Computed values

Q: What does rev-vdW-DF2 give for the dissociation of adsorbed MoOF2 into adsorbed MoOF and F on Mo(110) (remark: this method puts whole depositions too far uphill)?
A: The reaction energy E_rxn, non-interacting separate adsorbates is -0.32 eV.

Q: What does optB88-vdW//rev-vdW-DF2 give for the reaction MoO(OH)N* → MoON* + OH* on Mo/N-terminated β-Mo2N(001) (remark: this method puts whole depositions too far uphill)?
A: The reaction energy E_rxn, non-interacting separate adsorbates is 0.69 eV.

Q: What does RPBE//rev-vdW-DF2 give for the reaction dmbd* → CH3C(CH)C(CH2)CH3* + H* on Ru(0001) (dmbd: 2,3-dimethylbutadiene) (remark: not checked against measurements)?
A: The reaction energy E_rxn, non-interacting separate adsorbates is -0.39 eV.

Q: What does r2SCAN+rVV10 give for the reaction OH* + HCOOH → O2CH* + H2O on amorphous SiO2 with 4.1 OH per 100 Å² of surface (1.45 nm² cell) (remark: not checked against measurements; one patch of a glass that a learned potential made; other bonds change too; the slab has a lower form)?
A: The ΔE_r for forming the adsorbed products from the non-interacting reactants is -0.47 eV, the overall energy change of reaction from isolated reactants to isolated products is 0.10 eV and the reaction energy for desorption of the gaseous product is 0.57 eV.

Task: estimate the RPBE//r2SCAN+rVV10 result for the reaction ZnEt2 → ZnEt* + Et* (dissociative adsorption) on bare Ir(111) facet (1.02 nm² cell) (remark: not checked against measurements).
Answer: ΔE_rxn from the separated reactants to the product -1.08 eV and energy of reaction from isolated reactants to product, at the best site identified -1.15 eV

Task: estimate the RPBE//r2SCAN+rVV10 result for the etch step *NbF3 + *F → NbF4(g) (the Nb is an adatom, and takes F from the terrace) on Nb(110) bearing 3.3 terrace F per nm² (1.23 nm² cell) (remark: not checked against measurements; the initial surface has a lower form).
Answer: reaction energy to the adsorbed product in its lowest form found -0.31 eV

Task: estimate the ωB97M-V//r2SCAN+rVV10 result for the reaction O-H* + BCl3 → O-BCl2* + HCl on amorphous HfO2 with 6.7 OH per nm² (1.19 nm² cell) (remark: not checked against measurements; one patch of a glass that a learned potential made).
Answer: overall energy change of reaction from isolated reactants to isolated products -1.09 eV

Q: What does RPBE//rev-vdW-DF2 give for the reaction SiOCH(CH3)2* → CH3CH(CH3)O* + Si* on Si-terminated C54-TiSi2(111) (remark: not checked against measurements; the surface itself rearranges)?
A: The reaction energy E_rxn, non-interacting separate adsorbates is 0.11 eV.

Task: estimate the RPBE//rev-vdW-DF2 result for the dissociation of adsorbed Nb(CO)3 into adsorbed Nb(CO)2 and CO on the Si-terminated NbSi2(10-12) surface (remark: this method puts whole depositions too far uphill).
Answer: reaction energy E_rxn, non-interacting separate adsorbates -0.01 eV

Task: estimate the rev-vdW-DF2 result for the dissociation of adsorbed SiF3CH3 into adsorbed CH3 and SiF3 on Si-terminated hexagonal MoSi2(10-11) (remark: not checked against measurements).
Answer: reaction energy E_rxn, non-interacting separate adsorbates -0.27 eV

Q: What does RPBE//rev-vdW-DF2 give for the reaction Al(N(CH3)2)3* → Al(N(CH3)2)2* + N(CH3)2* on Al/Ni-terminated NiAl(110) (remark: this method puts whole depositions too far uphill)?
A: The reaction energy E_rxn, non-interacting separate adsorbates is 0.41 eV.

Task: estimate the optB88-vdW//r2SCAN+rVV10 result for the reaction MoCp2H2 → C10H11Mo* + H* (by C-H scission; MoCp2H2 = bis(cyclopentadienyl)dihydridomolybdenum) at a full inhibitor layer of acetic acid (bound by AcOH → C2H3O2* + ½ H2; 7.4 per nm²), less one molecule per cell, on bare W(110) (1.48 nm² cell) (remark: not checked against measurements; a product has no bond to the surface, and might desorb).
Answer: ΔE_r for forming the adsorbed products from the non-interacting reactants 1.18 eV

Q: What does RPBE//rev-vdW-DF2 give for c-[CCHCH2CHCHCHCH2CH]* + O* → c-[CCCH2CHCHCHCH2CH]* + OH* on Rh(111) (remark: not checked against measurements)?
A: The reaction energy E_rxn, non-interacting separate adsorbates is 0.22 eV.

Q: What does rev-vdW-DF2//r2SCAN+rVV10 give for the reaction [C3H4F3S]* + MoO2Cl2 → Cl* + [C3H4F3S]MoO2Cl at a full inhibitor layer of CF3C2H4SH (bound by CF3C2H4SH + NH2* → C3H4SF3* + NH3; 3.4 per nm²), less one molecule per cell, on non-crystalline Si3N4 with 4.3 surface NH2 and 4.3 surface NH per square nanometer (1.16 nm² cell) (remark: not checked against measurements; its edge-sharing tetrahedra may be unusually reactive; one patch of a glass that a learned potential made; the by-product is still bonded; the reference layer relaxed to a lower form; the slab has a lower form)?
A: The energy change on going from the separated reactants to an intermediate that retains the by-product is 0.72 eV.

Q: What does optB88-vdW//rev-vdW-DF2 give for the reaction Al(CH3CH(CH2)CH3)(Cp)* → Al(Cp)* + CH3CH(CH2)CH3* on Al/Co-terminated CoAl(110) (remark: this method puts whole depositions too far uphill; the program warned about an electronic state)?
A: The reaction energy E_rxn, non-interacting separate adsorbates is 0.29 eV.

Q: What does rev-vdW-DF2 give for the reaction cyclo[CH2CH2CH2CHCHCH]* → chd* + H* on Si-terminated tetragonal WSi2(112) (chd: 1,3-cyclohexadiene) (remark: not checked against measurements)?
A: The reaction energy E_rxn, non-interacting separate adsorbates is -0.48 eV.